First-principles data

CV2 in P-3m1, +1.8% shear strain between [0001] and [1-100] / r²SCAN / lowest ω_opt(Γ) (< 0 if imaginary) 206.7 cm-1
PtAg3 in P6_3/mmc / EAM (force field) / lowest ω_opt(Γ) (< 0 if imaginary) 62.91 cm-1
PdIn2 in I4/mcm / HSE06 / lowest ω_opt(Γ) (< 0 if imaginary) 77.62 cm-1
MnCuZn6 in P4/mmm, +1% biaxial strain in the (001) plane / PBEsol (remark: doubtful: it relaxed to a cell whose proportions differ from the given one's by over 8%) / lowest ω_opt(Γ) (< 0 if imaginary) 111.9 cm-1
GaAl3BAs5 in R3m, +1.5% biaxial strain in the (0001) plane / HSE06 / lowest ω_opt(Γ) (< 0 if imaginary) 51.25 cm-1
AgTlSe2 in R-3m, +2.4% biaxial strain in the (11-20) plane / PET-MAD-S 1.6 (machine-learned potential) / lowest ω_opt(Γ) (< 0 if imaginary) 31.92 cm-1
Cr5W in C2/m / PBEsol / lowest ω_opt(Γ) (< 0 if imaginary) 159.0 cm-1
Ta2WAl3 in R-3m / SevenNet-l3i5 (machine-learned potential) / lowest ω_opt(Γ) (< 0 if imaginary) 75.62 cm-1
Zr3TaC2N2 in R-3m, -3% biaxial strain in the (0001) plane / r²SCAN / lowest ω_opt(Γ) (< 0 if imaginary) 115.3 cm-1
AcSCl in F-43m, +0.5% biaxial strain in the (111) plane / HSE12 / lowest ω_opt(Γ) (< 0 if imaginary) 150.4 cm-1
Ba2Au2CoO2Se2 in I4/mmm, on the lattice of Ba2Ag2CoO2Se2 / r²SCAN (remark: doubtful: a control may not isolate what it is meant to, or may not be quite as described) / lowest ω_opt(Γ) (< 0 if imaginary) -65.47 cm-1
NbAl2Mn3 in P4/mmm, on the lattice of HfAl2Mn3 / r²SCAN / lowest ω_opt(Γ) (< 0 if imaginary) 116.2 cm-1
NaSr2RbCl6 in R3 / PET-OMAD-S (machine-learned potential) / lowest ω_opt(Γ) (< 0 if imaginary) 61.99 cm-1
Mo2Co2PtNi in P4/mmm, on the lattice of Fe2Co2PtNi / PBEsol / lowest ω_opt(Γ) (< 0 if imaginary) 113.7 cm-1
Na2HgTe2 in I4/mmm / PBEsol / lowest ω_opt(Γ) (< 0 if imaginary) -26.09 cm-1 / mean electronic dielectric constant ε_∞ 5.327 / long-wavelength refractive index n_∞ averaged over polarisation directions 2.308
YScAu2Ge2 in P3m1, +0.8% biaxial strain in the (0001) plane / r²SCAN / lowest ω_opt(Γ) (< 0 if imaginary) 67.89 cm-1
KB3S5 in P1, +1.2% uniaxial strain along [010] / r²SCAN / lowest ω_opt(Γ) (< 0 if imaginary) 70.45 cm-1
InTiGa2 in P4/mmm / PET-MAD-S 1.6 (machine-learned potential) / lowest ω_opt(Γ) (< 0 if imaginary) 108.1 cm-1
Ba2PtH4 in I4/mmm / BEEF-vdW / lowest ω_opt(Γ) (< 0 if imaginary) 56.79 cm-1
trizinc divanadate in P-1, at 15 GPa / PBEsol / lowest ω_opt(Γ) (< 0 if imaginary) 30.93 cm-1
Si5C in P3m1, on the lattice of Ge5C / HSE06 / lowest ω_opt(Γ) (< 0 if imaginary) 122.0 cm-1
2H-tantalum(IV) telluride / r2SCAN+rVV10 / lowest ω_opt(Γ) (< 0 if imaginary) 20.72 cm-1
BaNi2Ge2O7 in I4/mmm / PBEsol (remark: not the ground state) / lowest ω_opt(Γ) (< 0 if imaginary) 104.2 cm-1
SrIrZnGa in R3m / PET-OMat-S (machine-learned potential) / lowest ω_opt(Γ) (< 0 if imaginary) 70.87 cm-1
Ca2AuBi in Fm-3m, -2.25% biaxial strain in the (001) plane / LDA / lowest ω_opt(Γ) (< 0 if imaginary) 42.53 cm-1
Ca2SnGeSe4 in P2/m, -2.25% biaxial strain in the (001) plane / MACE-MPA-0 (machine-learned potential) / lowest ω_opt(Γ) (< 0 if imaginary) -36.46 cm-1
K2ThCu2S4 in C2/m, at 1.5 GPa / PBEsol / lowest ω_opt(Γ) (< 0 if imaginary) 76.79 cm-1
strontium dioxide in Cmcm, on the lattice of CaO2 / PBEsol / lowest ω_opt(Γ) (< 0 if imaginary) -44.20 cm-1
ZrMo2Se8 in P-3m1 / rVV10 / lowest ω_opt(Γ) (< 0 if imaginary) -31.38 cm-1
NbMoSi2C4 in P3m1, at 4 GPa / r²SCAN / lowest ω_opt(Γ) (< 0 if imaginary) 78.78 cm-1
potassium lanthanum sulfide in R-3m, -1.5% uniaxial strain along [1-100] / PBEsol+D3 / lowest ω_opt(Γ) (< 0 if imaginary) 99.85 cm-1
ZrPdGe2 in P4/nmm / PBEsol / lowest ω_opt(Γ) (< 0 if imaginary) 87.67 cm-1 / phonon resistivity ρ_ph perpendicular to c at T = 300 K 28.60 uOhm cm / c-axis electron-phonon resistivity at 300 K 46.04 uOhm cm / EPC constant λ 0.392 / electron mean free path (EMFP) at 300 K 5.837 nm